DFT results

* Mg at the Mo(110)/TiN(001) coincidence interface, most compressed Mo site, solute density 1/0.84 nm⁻², coincidence cell 12:10, twist 26.2°, ε(TiN) = -1.9%, -4.1%: r2SCAN (remark: not checked against measurements; an idealized interface, with no sites tried inside the TiN) ΔE_seg (bulk Mo substitutional reference, negative = exothermic segregation) 0.25 eV
* a bilayer of GaSe-type Ga2SSe (Se-Ga-Ga-S from the bottom) on GaSe-type Ga2SSe (S-Ga-Ga-Se from the bottom) in AbbA AccA stacking, sites lettered from the bottom, anions in capitals: LDA (remark: not checked against measurements) E_rel vs. AbbA BaaB stacking 52.68 meV per unit cell, vertical distance between the nearest atomic planes of adjacent layers 3.815 Å
* the product complex of the gas-phase abstraction Co(acac)2 + NH2 → Co(CH3C(O)CHC(CH2)O)(acac) + NH3, quintet; acac: acetylacetonate: ωB97X-D3(BJ) length of the C–H bond that is cleaved in the reaction 5.98 Å, Mayer bond order of the C–H bond broken in the reaction 0.00, N–H separation for the bond created by the reaction 1.01 Å, nitrogen-hydrogen bond order from Mayer analysis for the bond that the reaction forms 0.98
* wurtzite ZnO (P63mc), Cu on Zn's site next to Ga on Zn's site, charge +1, spin 1/2, about C1 symmetry, nucleus: O with 1 Ga at 1.84 Å, 2 Zn at 2.01 Å and 1 Cu at 2.20 Å, 2.2 Å from the atom with the most spin: DD-PBE0 on HSE06 geometries a_iso(¹⁷O) 2.08 MHz, anisotropic ¹⁷O hyperfine coupling constant b (A∥ = a + 2b) 0.56 MHz, ¹⁷O CQ -2.68 MHz, integrated spin magnetization in the atom's Voronoi volume 0.000 electrons